| compound | symmetry | case | method | mean outward shift of the defect site's first shell of neighbours [Å] | largest shift of a host atom [Å] |
|---|---|---|---|---|---|
| ordered Sn0.25Si0.75O2 | Cmmm, no. 65 | neutral V_Si center (site 2 of 2), 24-atom host supercell | DFT (r2SCAN) | 0.135 | 0.159 |